Computed values

r²SCAN+rVV10 predicts that Be-substituted rocksalt SrO (1 Be_Sr per 16-f.u. cell) (R3m, stress-free) (remark: not checked against measurements) has a CN_eff(Be) of 3, a maximum displacement of beryllium atoms from their ideal sites of 1.20 angstrom and a maximum displacement of oxygen atoms from their ideal sites of 0.47 angstrom.